Simulation summary

| Compound | Symmetry | Case | Method | Remark | Result | lab value |
|---|---|---|---|---|---|---|
| GaHf2N | R-3m, #166 | - | PET-OMat-S (machine-learned potential) | - | G_VRH 77.98 GPa; isotropic Young's modulus in the Voigt–Reuss–Hill (VRH) scheme 199.6 GPa; C11 267.2 GPa; C12 80.08 GPa; C13 96.32 GPa; C33 280.7 GPa | - |
| SrPtTeO6 | P312 | - | PBEsol | - | static dielectric constant ε_0 9.3 | - |
| AlB3N4 | P-4m2, #115 | +1.5% axial strain in the [110] direction | GFN1-xTB (tight binding) | - | E_strained − E_unstrained 2.085 meV atom⁻¹; uniaxial tensile stress (negative in compression) 6.246 GPa | - |
| IrRbSe2 | R-3m, #166 | - | PBEsol | - | C13 37.25 GPa; C33 70.91 GPa; C44 31.41 GPa; Poisson's ratio ν_H in the Hill approximation 0.265; polycrystalline longitudinal elastic wave velocity v_l 3.756 km/s; polycrystalline transverse sound velocity 2.123 km/s | - |
| NbMo2Se2Te4 | P3m1 | at 4.5 GPa | r2SCAN+rVV10 | without LO-TO splitting | highest phonon wavenumber at q = 0 (without LO–TO splitting) 306 cm^-1 | - |
| AgCu2AsSe4 | Pmn21 | on the lattice of AgCu2AsS4 | r2SCAN | - | DOS within ~0.4 eV of E_F 0.570 states/eV per atom | - |
| Ge4AsP3 | I4mm, #107 | - | LDA | - | mean atomic volume 17.8 A^3/atom | - |
| MnP-type SnPd | - | - | HSE06 | - | theoretical energy gap 0.00 eV | band gap 0 eV (B31, a metal, no gap) |
| SrBa2S3 | P-3m1, #164 | - | WC | - | theoretical energy gap 2.18 eV | - |
| TaMgN2 | R-3m, #166 | - | BEEF-vdW | - | lowest optical-branch frequency at the BZ center (negative for an imaginary mode) 202.5 cm^-1 | - |
| TiNb2Mo3 | Cmm2 | +3.6% biaxial strain in the (100) plane | vdW-DF2 | - | DOS within ~0.2 eV of E_F 1.182 states/eV per atom; E_strained − E_unstrained 34.88 meV atom⁻¹; half-trace of the in-plane stress tensor (compression negative) 8.548 GPa | - |
| Ir2HfY | P4/mmm, #123 | - | PBEsol | - | bulk elastic modulus 170 GPa | - |
| Cu2SrO3 | Cmmm, #65 | at a pressure of 10 GPa | SevenNet-l3i5 (machine-learned potential) | - | max. Γ phonon freq. (computed cell) 638.9 cm^-1 | - |
| SrHe2TiF6 | Fm-3m | on the lattice of CaHe2TiF6 | HSE06+BSE | - | binding energy of the lowest zero-momentum exciton 3.717 eV; optical gap (lowest bright exciton) 4.606 eV; 589 nm refractive index with excitonic contributions included 1.553 | - |
| Zr5Nb3Pd2 | Amm2 | - | LDA | doubtful: it includes the strain energy of another functional's geometry | energy relative to the composition-weighted average of Nb4Pd and Zr4Pd in their Fmmm forms 101.9 meV atom⁻¹ | - |
| TaLi7O6 | R3, #146 | -1.5% (11-20) biaxial strain | r2SCAN | - | lowest optical-branch frequency at the BZ center (negative for an imaginary mode) 183.6 cm^-1; relative permittivity ε_r (electronic contribution, averaged over directions) 3.242; mean long-wavelength refractive index 1.800 | - |